## model native CuO_x surface (Cu<sub>2</sub>O(100), 5.6 bridge-bonded OH per nm²) relative to an amorphous SiO<sub>2</sub> surface (4.1 OH per nm²), initial uptake of tricarbonyl(trimethylenemethane)ruthenium after the inhibitor butanethiol (100 Pa; a full layer wherever it stays), precursor gas at 10 Pa
transition-state theory on r²SCAN+rVV10 (no better than guessing on published processes) results
remark: this method missed its lab check on sticking probabilities; first steps on ideal surfaces, not a film's selectivity; one patch of a glass that a learned potential made; the reference surface relaxed to a lower form; the slab has a lower form; this approach missed its lab check on selectivity; uptake on oxidised Cu may be too low
log10 of the uptake rate on oxidised Cu over that on SiO<sub>2</sub> at 150 °C: -64.8